First-principles data

Calculations on Na2CdGe2Se6 (Cc, #9) with r²SCAN with spin–orbit coupling yield a r2SCAN gap with the coupling of 1.88 eV.
With r²SCAN with spin–orbit coupling, we obtain for C7H9LiO9S (P-1, #2) a valence spin splitting of 0.00 meV, a valence spin splitting coefficient α of 0.00 eV Å, a conduction spin splitting of 0.00 meV and a conduction spin splitting coefficient α of 0.00 eV Å.
With r²SCAN+rVV10, we obtain for C13H16O (Cc, #9) a shear modulus of 6.7 GPa, a Young's modulus of 17.1 GPa, a Poisson ratio of 0.28, a density of 1.28 g/cm³, a hydrostatic bulk modulus of 12.6 GPa and a universal anisotropy index of 0.54.
When NbO (Pm-3m) is measured, the density is 7.3 g/cm³ (X-ray). With r²SCAN, we obtain for niobium(II) oxide (Pm-3m, #221) a shear modulus of 158 GPa, a Young's modulus of 394 GPa, a Poisson ratio of 0.25, a density of 7.23 g/cm³, a hydrostatic bulk modulus of 260 GPa and a universal anisotropy index of 0.48.